## Zn at the Rh(111)/β-Si₃N₄(0001) coincidence interface, solute occupying an Rh site 3.3 Å from the interface plane, one per 1.56 nm², surface cells matched 25:3, rotated by 30°, Si₃N₄ strained 2% and 2%
r²SCAN results
remark: not checked against measurements; an idealized interface, with no sites tried inside the Si3N4
segregation energy relative to a substitutional site in bulk Rh (negative = favorable segregation): -0.29 eV

## t-Hf₀.₅Zr₀.₅O₂:Sr (P42/nmc) with 3.12% Sr on the cation sublattice and 1.56% charge-compensating V_O on the O sublattice, -2% biaxial strain relative to the polar phase's (111) plane, lowest-energy orientation for this phase, one Zr₁₆Hf₁₅SrO₆₃ SQS cell
LDA results
remark: not checked against measurements; the tetragonal cell is distorted, and is tetragonal only on average
minimum pseudocubic lattice parameter: 5.048 Å
intermediate pseudocubic lattice parameter: 5.061 Å
maximum pseudocubic lattice parameter: 5.071 Å

## diamond cubic Si [Fd-3m], Cl on Si's site, charge +2, spin 1/2, about C2v symmetry, nucleus: Si with 3 Si at 2.31 to 2.32 Å, with the most spin, mean of 2 alike
r²SCAN on HSE06 geometries results
remark: the isotropic part lacks core polarization
A_iso(²⁹Si): -81.9 MHz
²⁹Si anisotropic HFCC A_aniso (A∥ = A_iso + 2A_aniso): -30.2 MHz

## HfCp2Cl2 adsorbed on bare Mo(110), coverage 0.89 per nm², reacted: split into HfC10H9Cl (on Mo), H (on Mo) and Cl (on Mo), 1 Hf-Cl and 1 C-H bonds opened
r²SCAN+rVV10 results
remark: this method missed its lab check; other products may be lower
energy of reactive adsorption from the gas phase, negative for exothermic adsorption: -3.89 eV

## amorphous GaZnO_x (Ga/Zn = 1/1), H atom (of a hydroxyl; nearest O at 1.008 and 1.51 Å; its O has Ga at 1.90 Å (which has 3 O), Zn at 1.96 Å (4 O)) at interstitial H (charge -1; as a hydroxyl; nearest metals Ga at 2.2 Å, Ga at 2.4 Å, Zn at 2.4 Å, Zn at 2.6 Å and Zn at 2.7 Å)
r²SCAN results
remark: such values missed their lab check, which had only other elements; a learned potential made the glass; metals trap two of the electrons, and in HSE06 such forms are almost never as stable as charge +1; includes a lasting rearrangement of the glass
²H C_Q: 0.176 MHz
EFG tensor asymmetry: 0.07

## lone Rh adatom at a step of Ta(110) whose edge runs along a close-packed row
RPBE results
remark: the same calculation in r2SCAN+rVV10 missed its lab check on metal adatoms
adsorption energy at the step foot, relative to the free atom (negative = bound): -6.496 eV

## tungsten carbide (WC) [#187], hydrogen hopping between interstitial positions, H at the maximum of the energy profile for [001] diffusion, neighboring 1 C
r²SCAN results
lower vibrational energy ħω of H perpendicular to the migration path (host atoms fixed): 95 meV
ħω of H (stiffer of two modes perpendicular to the path, fixed host): 235 meV

## H-transfer step from adsorbed CH₃N(C)CH₂CH(CH₃)O to the Ni(111) surface, CH₃N(C)CH₂CH(CH₃)O* → CH₃N(C)CH₂CH(CH₂)O* + H*
harmonic transition-state theory on r²SCAN+rVV10//rev-vdW-DF2 results
remark: the same calculation in rev-vdW-DF2 missed its lab check on barriers
log10 of the forward rate coefficient in s⁻¹ at 200 °C: 1.1
log10 of the forward rate coefficient in s⁻¹ at 300 °C: 3.1
log10 of the forward rate coefficient in s⁻¹ at 400 °C: 4.6
log10(k_rev/s⁻¹) at 300 °C, per site at unit coverages: 7.6

## InGaZnO₄ in a low-density amorphous state at 4.75 g/cm³, O atom (bonded to 1 In and 2 Ga; 3.30 Å from the defect) at interstitial H (charge -1; as a hydroxyl; nearest metals Ga at 2.5 Å, Zn at 2.5 Å, Ga at 2.9 Å, Zn at 2.9 Å and Zn at 3.2 Å)
LAK on r²SCAN geometries results
remark: such values missed their lab check; a learned potential made the glass; metals trap two of the electrons, and in HSE06 such forms are almost never as stable as charge +1; includes a lasting rearrangement of the glass
¹⁷O quadrupolar coupling constant C_Q: 5.85 MHz

## gaseous InMe(Me-amd), name: (N,N'-dimethylacetamidinato)(methyl)indium
ωB97X-D3(BJ) results
In–C distance (center to ligand): 2.181 Å
In–N distance (center to ligand): 2.235 Å
∠C–In–N: 111 deg
N–In–N angle: 60 deg

## reaction Sc(CH3CH(CH2)CH3)Br2* → Sc(CH3C(CH2)CH3)Br2* + H* on Al/Sc-terminated Al3Sc(111)
optB88-vdW//rev-vdW-DF2 results
remark: the same calculation in rev-vdW-DF2 missed its lab check; the barrier may be too low, as DFT didn't follow the whole path
activation barrier relative to the adsorbed reactant: 0.58 eV

## Cu(100) (clean surface), inhibitor layer of aniline (bound by aniline → C6H6N* + ½ H2), A = 1.01 nm² per cell
optB88-vdW//r²SCAN+rVV10 results
remark: r2SCAN+rVV10 missed its lab check on layers' densities and losses
reaction energy per molecule for raising the grafting density from 0 to 1 nm⁻²: -0.54 eV
reaction energy per molecule for raising the grafting density from 1 to 2 nm⁻²: -0.54 eV
reaction energy per molecule for raising the grafting density from 2 to 3 nm⁻²: -0.69 eV
reaction energy per molecule for raising the grafting density from 3 to 3.9 nm⁻²: -0.86 eV
reaction energy per molecule for raising the grafting density from 3.9 to 4.9 nm⁻²: 0.36 eV